First-principles data

Task: estimate the r2SCAN+D3(BJ) result for CdZn3Te4 in Pm, monoclinic.
Answer: total (electronic + ionic) dielectric constant 10.1

Q: What does HSE06 give for a two-dimensional (2D) nanosheet of Hf4P2Se3SCl2?
A: The calculated energy gap is 0.79 eV.

Q: What does MACE-MPA-0 (machine-learned potential) give for TiSiC2 in P63mc?
A: The ΔHf is -0.12 eV per atom.

Q: What does optB88-vdW give for a neutral tellurium monovacancy (V_Te) (site 2 of 2) in a sheet of MoSeTe (36-atom cell) (remark: doubtful)?
A: The electron affinity χ is 5.00 eV.

Task: estimate the MACE-MPA-0 (machine-learned potential) result for a substitutional germanium impurity at the arsenic site (Ge_As) (next to 3 Ga and 3 Ti) in Ti2GaAs3 in P-6m2, hexagonal (1 in 12).
Answer: ΔE_sub 0.43 eV

Task: estimate the PBEsol result for Re3MoO12 in P4/mmm.
Answer: ρ_calc 6.651 g/cc, mean nearest-neighbour distance 1.866 Å, unit-cell parameter a 5.307 Å, lattice constant c 7.504 Å and avg. distance from Re to its 5 NNs 1.868 Å

Q: What does PBE give for a neutral Al-on-Cu antisite (next to 8 Cu) in β1-Cu3Al in Fm-3m (32-atom cell)?
A: The average outward relaxation of the first-neighbor shell around the defect is -0.003 Å and the maximum displacement of a host atom from its unrelaxed position is 0.037 Å.

Task: estimate the revTPSS result for a substitutional phosphorus impurity at the carbon site (P_C) in TaNb2CN2 in C2, monoclinic (under +2.4% of biaxial strain in the (100) plane (on the ordered crystal's own axes), 1 in 4) (remark: doubtful: it includes the strain energy of another functional's geometry).
Answer: ΔE_sub 0.45 eV